{"compound": "OH-terminated SiO₂(101) (α-cristobalite, single silanols, 4.9 OH nm⁻²)", "system": "etch step (*O)3SiF + COF2(g) → (*O)2SiF2 + *OCOF (COF2 breaking the Si-O back bond), supercell cross-section 1.63 nm²", "method": "r2SCAN+rVV10", "remark": "this method missed its lab check on barriers", "ΔE‡ relative to the adsorbed reactants [eV]": 1.91, "transition-state energy minus the sum of the isolated reactant energies [eV]": 1.42, "reverse barrier [eV]": 1.43}
{"compound": "reaction Ni(CH2CHCH2)Cp(g) + 2 SiH4(g) → NiSi2(s) + CpH(g) + CH3CHCH2(g) + 3 H2(g)", "method": "optB88-vdW//rev-vdW-DF2", "remark": "this method missed its lab check, putting depositions too far uphill", "ΔE_elec of reaction [eV]": -2.14, "Gibbs reaction energy at 200 °C, all gases at 1 bar each [eV]": -3.22, "Gibbs reaction energy at 300 °C, all gases at 1 bar each [eV]": -3.45, "Gibbs reaction energy at 400 °C, all gases at 1 bar each [eV]": -3.68}
{"compound": "uncovered Mo(110) compared with a SiOCH surrogate, methylated amorphous SiO₂ carrying 2.8 Si-bound CH₃ and 1.4 OH per nm²", "system": "initial uptake of MoCl5 after the inhibitor pyridine (100 Pa; a layer with a one-molecule gap in each cell wherever it stays), under 10 Pa of precursor", "method": "transition-state theory on optB88-vdW//r2SCAN+rVV10 (no better than guessing on published processes)", "remark": "r2SCAN+rVV10 missed its lab check on sticking probabilities; first steps on ideal surfaces, not a film's selectivity; one patch of a glass that a learned potential made; the limits are for a further step that takes 1 s or no time; the slab may have a lower form; this approach missed its lab check on selectivity; uptake on Mo(110) may be too high", "lower limit of the common logarithm of the Mo(110)-to-SiOCH uptake-rate ratio at 550 °C": 0.6, "upper bound on log10 of the uptake-rate ratio, Mo(110) to SiOCH, at 550 °C": 3.2}
{"compound": "scission of surface-bound MoO(OH) into surface-bound MoO and OH on Mo(321)", "method": "r2SCAN+rVV10//rev-vdW-DF2", "remark": "this method puts whole depositions too far uphill", "ΔE_rxn (species adsorbed separately) [eV]": -0.57}